First-principles data

1. Cs₂YAgBr₆ (Fm3̄m): TPSS (remark: doubtful: it includes the strain energy of another functional's geometry) heat of formation -1.68 eV atom⁻¹
2. Ti₂PtAl₃ (P3m1): vdW-DF-cx (remark: doubtful: it includes the strain energy of another functional's geometry) heat of formation -0.32 eV atom⁻¹
3. Mg₂HgSn (Fm3̄m): DFT-r2SCAN heat of formation -0.15 eV atom⁻¹
4. MnCo₃B₂ (Fmm2): r2SCAN+rVV10 heat of formation -0.30 eV atom⁻¹
5. Cu₂ScInW₄O₁₆ (C2): DFT-r2SCAN heat of formation -2.22 eV atom⁻¹
6. Cd₃Hg₂Te₅ (R3m): optB88-vdW (remark: doubtful: it includes the strain energy of another functional's geometry) heat of formation -0.27 eV atom⁻¹
7. Zr₂CO (P4mm): SevenNet-l3i5 (machine-learned potential) heat of formation -1.65 eV atom⁻¹
8. NbTaSnSe6 (P3m1): DFT-HSE06 (remark: doubtful: it includes the strain energy of another functional's geometry) heat of formation -0.69 eV atom⁻¹